Calculated properties

* Ir (Fm-3m), Al-C pair (Al on Ir's site and interstitial C), 108-site supercell, 4.33 Å apart, sharing 1 host neighbour, C beside 6 Ir: r2SCAN meta-GGA shortest C-Ir distance 2.03 Å
* IrSi (Pnma), C trapped at a vacancy of Si, C next to 4 Ir: r2SCAN meta-GGA shortest C-Ir distance 2.06 Å, distance of C from the nearest ideal Si site (a vacated one) 0.85 Å